Compound & Space group & System & measured & Theory & Remark & Result \\
\hline
WH & P63/mmc & - & - & MACE-MPA-0 (machine-learned potential) & - & volume 8.9 Å³/atom \\
NiSn & P6$_3$/mmc & - & a = 4.048, c = 5.123 Å (NiAs type) & r²SCAN & - & lattice constant a 3.947 Å; lattice constant c 5.041 Å; density 8.664 g/cm³; mean distance to the nearest neighbour 2.562 Å; mean distance from Ni to its 8 nearest neighbours 2.583 Å \\
γ′-trinickel aluminide & Pm-3m & +2% uniaxial deformation along [001] & - & GGA-PBEsol & without LO-TO splitting & highest zone-center phonon 342 cm-1 \\
La6As2SbBiP2 & C2/m & - & - & GGA-PBEsol & - & formation energy -1.36 eV/atom \\
Lu4SnC2Sb & P-6m2 & - & - & PET-OMAD-S (machine-learned potential) & - & volume 19.6 Å³/atom \\
IrRuGe$_4$ & P4/mmm & - & - & MACE-MPA-0 (machine-learned potential) & - & formation energy -0.16 eV/atom \\
NaTaF6 & Fm-3m & - & - & LDA & - & formation energy -3.37 eV/atom \\
WMo$_2$Se$_2$Te$_4$ & P-6m2 & - & - & HISS & - & calculated smallest direct gap 0.884 eV \\